Calculated properties

tetragonal Hf6InSn (P4/mmm, #123) by r2SCAN -> reflectance (450 nm) 50 %, reflectance (550 nm) 51 %, reflectance (633 nm) 64 %, reflectance (650 nm) 64 %
monoclinic GaCl4 (C2/m, #12) by r2SCAN+SOC -> valence spin splitting 0.00 meV, valence spin splitting coefficient α 0.00 eV Å, conduction spin splitting 0.00 meV, conduction spin splitting coefficient α 0.00 eV Å
monoclinic Y6Bi5Se (C2/m, #12) by r2SCAN+rVV10 -> mean Bader charge (Y) 1.71 e, mean Bader charge (Bi) -1.74 e, mean Bader charge (Se) -1.54 e
monoclinic KSmPdO3 (C2/m, #12) by r2SCAN shifted to the HSE06 gap -> refractive index at 589 nm (at 3° from c) 2.02, refractive index at 589 nm (nearly perpendicular to the bc plane) 2.28, refractive index at 589 nm (along b) 2.41
NaTmP2O7 (C2) by r2SCAN -> electron effective mass 0.50 m_e
triclinic C19H24N4O2 (P1, #1) by r2SCAN+rVV10 -> bulk modulus 14 GPa
rhombohedral Y2SiTe (R-3m, #166) by r2SCAN+rVV10 -> unscreened plasma energy of free electrons 1.92 eV, least unscreened plasma energy over polarisations 1.74 eV, lowest plasmon 15.22 eV, sunlight absorbed by an opaque piece 61 %, daylight through a 10 nm film 41 %, width of hyperbolic range 0.00 eV
monoclinic Ba2Ga3Al (Cm, #8) by r2SCAN -> nearest neighbours (Ga–Al) 2.75 Å, nearest neighbours (Ga–Ga) 2.78 Å, nearest neighbours (Ba–Ga) 3.29 Å
triclinic Ru4O3F9 (P1, #1) by r2SCAN -> energy above hull 4 meV/atom, cohesive energy 4.32 eV/atom, density 5.35 g/cm³
triclinic C30H28N2NiS4 (P-1, #2) by r2SCAN+rVV10 -> formation energy -0.02 eV/atom
hexagonal MoFeP2 (P63/mmc, #194) by r2SCAN -> log moment slope with log volume 1.59, hydrostatic bulk modulus 187 GPa
tetragonal W5RuPt4 (P4/mmm, #123) by r2SCAN -> nearest neighbours (W–Ru) 2.71 Å, nearest neighbours (Pt–Pt) 2.73 Å, nearest neighbours (W–W) 2.73 Å
CaY3Ti4O12 (P1) by r2SCAN+U -> bulk over shear modulus 2.13, longitudinal sound speed 7.72 km/s, transverse sound speed 4.14 km/s, mean sound speed 4.63 km/s, Debye temperature 609 K, minimum lattice thermal conductivity 1.7 W/(m K)
tetragonal C24H20AlCl4P (I-4, #82) by r2SCAN+rVV10 -> electron density of states mass 8.5 m_e, effective density of conduction states at 300 K 6.2e+20 per cm³, distance to the next conduction band 0.31 eV, hole mass 8.3 m_e, hole density of states mass 9.8 m_e, effective density of valence states at 300 K 7.7e+20 per cm³
K6BaCl8 (Fm-3m) by r2SCAN+rVV10 -> distance to the next valence band 0.00 eV
triclinic Bi4MgO8 (P1, #1) by HSE06 -> calculated least direct gap 2.13 eV, calculated band gap with spin-orbit coupling 2.03 eV, calculated least direct gap with spin-orbit coupling 2.10 eV
tetragonal Ba2PdGa10 (I4/mmm, #139) by r2SCAN -> nearest neighbours (Ga–Ga) 2.60 Å, nearest neighbours (Pd–Ga) 2.61 Å, nearest neighbours (Ba–Ga) 3.41 Å
NaHfVSe4 (Cm) by r2SCAN+rVV10 -> electrons per atom (filled shells, Hf 5d) 2.7, electrons per atom (filled shells, V 3d) 3.6, band centre from the valence band top (filled shells, V 3d) -1.65 eV, electrons per atom (filled shells, Se 4p) 4.7, band centre from the valence band top (filled shells, Se 4p) -2.76 eV
orthorhombic Zr2PtZn (Amm2, #38) by r2SCAN -> bulk modulus 141 GPa
Ca2MgNi3Ge4 (P-4m2) by r2SCAN -> bulk modulus 91 GPa
GdScV2O8 (I-4m2) by HSE06 -> calculated least direct gap 4.29 eV
C28H24Cu2N6O12 (P-1) by r2SCAN+rVV10 -> mean Bader basin volume (N) 10.4 Å³, mean Bader basin volume (H) 5.2 Å³, mean Bader basin volume (Cu) 9.9 Å³, mean Bader basin volume (C) 9.3 Å³, mean Bader basin volume (O) 16.1 Å³
tetragonal Ti4GaAl5 (P4/m, #83) by r2SCAN -> unscreened plasma energy of free electrons 3.23 eV, least unscreened plasma energy over polarisations 3.03 eV, lowest plasmon 16.67 eV, sunlight absorbed by an opaque piece 44 %, daylight through a 10 nm film 24 %, width of hyperbolic range 0.00 eV
monoclinic Tl2Ag2ThTe4 (C2/m, #12) by r2SCAN+rVV10 shifted to the HSE06 gap -> refractive index at 589 nm (along c) 3.97, refractive index at 589 nm (along b) 3.98, refractive index at 589 nm (perpendicular to the bc plane) 4.07
orthorhombic GdTbAg2Te4 (Cmm2, #35) by r2SCAN+rVV10 shifted to the HSE06 gap (remark: 4f levels left out) -> calculated onset above band gap 0.47 eV, onset of direct absorption at 10 per μm 2.38 eV, direct absorption at 589 nm 3.4 per μm, efficiency of an ideal solar cell 0.5 μm thick by direct absorption 19.2 %
rhombohedral Fr2AmTe3O12 (R-3m, #166) by r2SCAN -> nearest neighbours (Te–O) 1.88 Å, nearest neighbours (Am–O) 2.19 Å, nearest neighbours (Fr–O) 3.25 Å
monoclinic KMnPaO5 (C2/c, #15) by r2SCAN+U -> energy above hull 189 meV/atom, density 5.14 g/cm³, formation energy with spin-orbit coupling -2.691 eV/atom
hexagonal Mo2TeSe3 (P-6m2, #187) by r2SCAN+rVV10 -> bulk modulus 48 GPa
BaCuZn2F8 (P-1) by r2SCAN -> bulk over shear modulus 2.20, longitudinal sound speed 3.87 km/s, transverse sound speed 2.06 km/s, mean sound speed 2.30 km/s, Debye temperature 280 K, minimum lattice thermal conductivity 0.75 W/(m K)
orthorhombic HfGe (Cmcm, #63) by r2SCAN -> colour CIELAB (L*) 77, colour CIELAB (a*) -2, colour CIELAB (b*) 4, colour CIELAB (C*) 4
Ta2WMn (Pmma) by r2SCAN -> states at the Fermi level 0.51 per eV per atom
trigonal Cu10GaAl6 (P-31m, #162) by r2SCAN -> interband ε2 (0.5 eV) 94, interband ε2 (0.75 eV) 35, interband ε2 (1 eV) 20, interband ε2 (1.25 eV) 27, interband ε2 (1.5 eV) 27, interband ε2 (2 eV) 23